DFT results

* ferroelectric LiTaO3 (R3c), Pd on Li's site: DD-RSH-CAM nearest-neighbour Pd–O distance, charge state -1 2.08 Å, Pd dopant offset from the lattice site at q = -1 0.73 Å
* ordered Hf₀.₅Zr₀.₅O₂ (Cmmm, #65), substitutional palladium on the zirconium site: HSE06 hybrid DFT nearest-neighbour Pd–O distance, charge state -3 2.20 Å, Pd dopant offset from the lattice site at q = -3 0.00 Å, nearest-neighbour Pd–O distance, charge state -4 2.01 Å, Pd dopant offset from the lattice site at q = -4 1.22 Å
* rhombohedral AlLaO₃, substitutional palladium on the lanthanum site: HSE06 hybrid DFT nearest-neighbour Pd–O distance, charge state +1 1.87 Å, Pd dopant offset from the lattice site at q = +1 0.98 Å, nearest-neighbour Pd–O distance, charge state 0 2.04 Å, Pd dopant offset from the lattice site at q = 0 0.90 Å, nearest-neighbour Pd–O distance, charge state -1 2.16 Å, Pd dopant offset from the lattice site at q = -1 0.74 Å